We ran r²SCAN on r²SCAN+rVV10 geometries on intact adsorbed Si2H6 on uncovered (0001) face of cobalt (coverage 1.19 × 10¹⁴ cm⁻²) (remark: partly dissociated, with a bond stretched by over 18%; at best metastable, as a reacted form is lower) and found that its adsorbate-modified work function is 4.37 eV.

We ran r²SCAN on r²SCAN+rVV10 geometries on intact adsorbed SiH2(NEt2)2 on clean NiSi(010) (Pnma setting, b the shortest axis) (coverage 0.44 × 10¹⁴ cm⁻²) (remark: the thin slab distorts; the surface is metastable, as it has a lower form) and found that its adsorbate-modified work function is 3.88 eV.

We ran r²SCAN on r²SCAN+rVV10 geometries on intact adsorbed TiBr4 on uncovered (111) face of rhodium (coverage 1.01 × 10¹⁴ cm⁻²) (remark: partly dissociated, with a bond stretched by over 18%) and found that its adsorbate-modified work function is 4.70 eV.

When intact adsorbed hexafluorobutadiene on bare cubic TaN(100), distorted (coverage 0.65 per nm²) is calculated with r²SCAN on r²SCAN+rVV10 geometries (remark: the thin slab distorts; the surface is metastable, as it has a lower form; at best metastable, as a reacted form is lower), the adsorbate-modified work function is 4.04 eV.